First-principles data

compound & space group & functional & VB effective density of states at 300 K [per cm³] & spacing between the uppermost valence band and the next one of like spin [eV] & energy spacing ΔE between the α- and β-spin valence-band tops [eV] \\
\hline
C12H10Eu2O16 & P-1 & r²SCAN+rVV10 & 2.2e+20 & 0.05 & 0.07 \\
CoV5(PO4)6 & P1 & r²SCAN+U & 6.2e+20 & 0.20 & 0.92 \\
La2AgPdO6 & P-1 & r²SCAN & 4.1e+19 & 0.03 & 0.20 \\
MgNi3F8 & R-3m & r²SCAN+U+rVV10 & 3.5e+20 & 0.00 & 0.03 \\
Cs2KAmBr6 & Fm-3m & r²SCAN+rVV10 & 3.9e+20 & 0.00 & 1.11 \\
CaNi2(VO)2(PO4)4 & Pmc21 & r²SCAN+U & 2.7e+20 & 0.00 & 0.16 \\
K2MnCr2S6 & C2/m & r²SCAN & 4.3e+20 & 0.00 & 0.11 \\
Li2AcPuSe4 & P2/m & r²SCAN+rVV10 & 3.9e+20 & 0.00 & 0.03 \\